ordered Al0.75In0.25N (space group No. 221) by PET-MAD-S 1.6 (machine-learned potential) -> bulk elastic modulus 254 GPa
zinc germanium dinitride (ZnGeN2) (space group No. 156), on the lattice of ZnSiN2 by CHGNet 0.3.0 (machine-learned potential) -> bulk elastic modulus 232 GPa
Fe6Co (space group No. 12) by PET-OMat-S (machine-learned potential) -> bulk elastic modulus 143 GPa
CuPt-ordered In0.5Ga0.5Sb (space group No. 160) by GGA-PBE -> bulk elastic modulus 40 GPa